DFT results

We ran harmonic transition-state theory on RPBE//rev-vdW-DF2 on the reaction HI* → H* + I* on Ru(0001) precovered with 2.5 acac per nm² (1.59 nm² cell, acac: acetylacetonate) (remark: the layer rearranges into a higher form than its reference, and a lower one may exist; a lower path, on which other bonds change too, may exist; the saddle is mainly another motion than the bond's breaking) and found that its log10 of the reverse rate coefficient in s⁻¹ per surface site at 300 °C, for unit coverages of the reacting species is -12.8.
When the etch step (*Ge)2SiCl2 + H(g) → (*Ge)SiHCl2 + *Ge• (H• breaking the Si-Ge back bond, from the Si side; once the site has reacted with 1 Cl2) on (2×1)-reconstructed Si<sub>0.5</sub>Ge<sub>0.5</sub>(100) surface with each dimer atom terminated by one chlorine atom (cleaving the 2.43 Å bond of one Si at the site, initially bound to Cl (2.03, 2.09 Å) and Ge (2.37, 2.43 Å), 1.22 nm² slab cell) is calculated with HSE06-D3(BJ)//r2SCAN+rVV10 (remark: this method missed its lab check on barriers; a lower path may exist; for an etchant aimed at that atom, though a free one may go elsewhere; includes the strain of a crowded layer; one random arrangement of the alloy; semilocal DFT tends to lower or remove radicals' barriers; the saddle may be that of another motion), the reaction barrier measured from the adsorbed initial state is 0.09 eV, the saddle-point energy relative to the separated-reactant asymptote is 0.05 eV, the reverse activation barrier is 1.67 eV and the overall energy barrier (largest rise from any state to a later one) is 0.09 eV.